DFT results

Q: What does PBEsol on HSE06 geometries give for the complex formed by Al-site Zn and Al-site Zn (Zn_Al–Zn_Al) in sapphire (Al2O3) (charge -1, spin 1/2, about C1 symmetry, nucleus: Al with 6 O at 1.86 to 1.97 Å, 1.86 Å from the atom with the most spin) (remark: HSE06, which gave the structure, may spread the hole too far; the isotropic part lacks core polarization)?
A: The ²⁷Al isotropic hyperfine coupling constant is -8.23 MHz and the ²⁷Al anisotropic hyperfine constant b (A∥ = a + 2b) is 0.51 MHz.

Q: What does HSE06 give for Al-site Hg (Hg_Al) in wurtzite AlN (P63mc) (charge 0, spin 1/2, about C3v symmetry, nucleus: Al with 4 N at 1.89 to 1.92 Å, 7.17 Å from the atom with the most spin) (remark: the isotropic part lacks core polarization)?
A: The ²⁷Al isotropic hyperfine coupling constant is 4.05 MHz and the ²⁷Al anisotropic hyperfine constant b (A∥ = a + 2b) is 0.94 MHz.